Calculations on pyrite-type zinc diselenide (ε_[110] = -1%, uniaxial) with GGA-PBEsol yield a directional harmonic mean hole mass ⟨1/m_h*⟩⁻¹ of 0.342 m₀, an energy relative to the unstrained structure of 0.565 meV/atom and a uniaxial stress (tension positive) of -0.883 GPa.
Calculations on RbP2BiSe6 (P21) with GGA-PBE (remark: doubtful) yield a directional harmonic mean hole mass ⟨1/m_h*⟩⁻¹ of 1.930 m₀.